Computed values

Task: estimate the rev-vdW-DF2 result for the reaction Ti(N(CH3)2)2Cl2* → Ti(CH3NCH2)(N(CH3)2)Cl2* + H* on Al-terminated γ-TiAl(110) precovered with 7.3 Cl per nm² (slab area 1.37 × 10⁻¹⁴ cm² per cell) (remark: this method missed its lab check on clean surfaces' barriers; the surface itself rearranges; the layer rearranges into a lower form than its reference; the layer has a lower arrangement that the search missed; the barrier may be too high, as the path starts above the reactants' lowest state; counts from the reactant's rearranged layer; the top may be too high, as its layer is in a higher form than the reactant's; the search may have missed a lower arrangement of the layer; may include a further rebuilding of the surface; the layer is metastable; the barrier may be too low, as DFT didn't follow the whole path).
Answer: transition-state energy relative to the adsorbed reactant 0.94 eV

Task: estimate the RPBE//rev-vdW-DF2 result for the reaction AlH2(N(CH3)2)* → AlH2* + N(CH3)2* on Al/Cu-terminated η2-CuAl(001) (axes b < c < a).
Answer: transition-state energy relative to the adsorbed reactant 0.99 eV and apparent activation energy relative to the gas-phase reactant -0.62 eV

Task: estimate the rev-vdW-DF2 result for the reaction HCOOH* → HCO* + OH* on Mo(321) precovered with 2.4 (Cp) per nm² (1.67 nm² cell) (remark: this method missed its lab check on clean surfaces' barriers; the layer has a lower arrangement that the search missed).
Answer: transition-state energy relative to the adsorbed reactant 0.14 eV

Q: What does optB88-vdW//rev-vdW-DF2 give for the reaction Rh(CH2CHCHCH2)(Cp)* → Rh(cyclo[CCHCHCHCH])(CH2CHCHCH2)* + H* on Rh(211) precovered with 11.2 H per nm² (slab area 1.78 × 10⁻¹⁴ cm² per cell) (remark: the same calculation in rev-vdW-DF2 missed its lab check on clean surfaces' barriers)?
A: The transition-state energy relative to the adsorbed reactant is 0.55 eV and the apparent activation energy relative to the gas-phase reactant is -2.12 eV.